With r2SCAN+rVV10, we obtain for a cluster of 4 In atoms on Mo(110) precovered with 0.5 ML of O at threefold sites in a (2×1) pattern (lowest-energy 3D or upright configuration) a shortest In-In bond length in the cluster of 3.10 Å, a d_min to surface O of 2.38 Å, a net atomic charge summed over the cluster, Bader method of 1.24 e, a net Hirshfeld spin moment of the cluster of 0.0 Bohr magnetons and a binding energy of the cluster to the surface, relative to the free cluster in the same frozen geometry (positive if bound) of 6.12 eV.
With r2SCAN+rVV10, we obtain for indium cluster containing 4 atoms, supported on silver(111) (lowest-energy structure lying parallel to the surface) a shortest In-In bond length in the cluster of 3.03 Å, a d_min to surface Ag of 2.80 Å, a net atomic charge summed over the cluster, Bader method of 0.78 e, a net Hirshfeld spin moment of the cluster of 0.0 Bohr magnetons and a binding energy of the cluster to the surface, relative to the free cluster in the same frozen geometry (positive if bound) of 5.80 eV.